{"compound": "otherwise H-terminated Si(001)-(2×1) with rebonded SB steps", "system": "reaction SiH3* + H* → SiH2* + H2(g) (elimination from an adsorbed fragment; the group's H leaves with the other site's H) at two neighbouring rebonded atoms at a step's foot (Si-SiH3 and Si-H), 4.73 nm² cell", "method": "HSE06-D3(BJ)//r²SCAN+rVV10 with a ωB97M-V cluster correction", "remark": "not checked against measurements", "energy barrier [eV]": 3.36, "reverse activation barrier measured from the adsorbed final state [eV]": 2.07}
{"compound": "Si0.5Ge0.5(100)-(2×1), with one H on each dimer atom", "system": "etch step (*Si)GeH3 + *Si-H → *Si + *Si + GeH4(g) (GeH4 leaving, with a neighbour's H; once the site has reacted with 2 H2), at the Ge that starts bonded to H at 1.53, H at 1.53, H at 1.54 and Si at 2.39 Å, whose 2.39 Å bond breaks, 1.22 nm² cell", "method": "r²SCAN+rVV10", "remark": "this method missed its lab check on barriers; one random arrangement of the alloy", "activation energy Ea [eV]": 2.12}
{"compound": "OH-terminated α-cristobalite SiO2(101), 4.9 single SiOH/nm²", "system": "reaction Ga-O-H* + Hf(NMe2)4 → Ga-O-Hf(NMe2)3* + HNMe2 (next cycle's ligand exchange; following O-H* + GaMe3 → O-GaMe2* + CH4 and then O-GaMe2* + H2O → O-GaMe(OH)* + CH4 and then O-GaMe(OH)* + H2O → O-Ga(OH)2* + CH4; the grafted Ga is bonded to one O and one OH of the surface), 1.63 nm² cell", "method": "rev-vdW-DF2//r²SCAN+rVV10", "remark": "r2SCAN+rVV10 missed its lab check on barriers; a barrierless path may exist; a lower path may exist; other bonds change too", "reaction barrier referenced to the starting point of the path [eV]": 0.42, "apparent activation energy (TS relative to the separated reactants) [eV]": -1.45, "reverse activation barrier measured from the adsorbed final state [eV]": 1.28, "overall energy barrier including desorption (largest rise from any state to a later one) [eV]": 1.57}
{"compound": "a-HfO2 with a surface OH coverage of 6.7 per nm²", "system": "reaction Hf(MeCp)2Me(OMe) → Hf(MeCp)2(OMe)* + Me* (Hf(MeCp)2Me(OMe) = methoxo(methyl)bis(methylcyclopentadienyl)hafnium), 1.19 nm² cell", "method": "optB88-vdW//r²SCAN+rVV10", "remark": "r2SCAN+rVV10 missed its lab check on barriers; a lower path may exist; one patch of a glass that a learned potential made; other bonds change too", "Ea from the adsorbed state [eV]": 1.78, "apparent barrier (transition state vs. separated reactants) [eV]": 0.07}
{"compound": "β-Si3N4(0001) with surface group densities of 6.0 nm⁻² for OH and 6.0 nm⁻² for NH", "system": "etch step (*N)2(*NH)SiF + HF(g) → (*N)2SiF2···*NH2 (HF adding across the Si-N back bond (to *NH)), 1.50 nm² cell", "method": "r²SCAN+rVV10", "remark": "this method missed its lab check on barriers; the surface is metastable, as it has a lower form", "energy barrier from the adsorbed reactants to the transition state [eV]": 1.13, "E(TS) − E(separated reactants) [eV]": 0.65, "reverse activation energy [eV]": 0.41}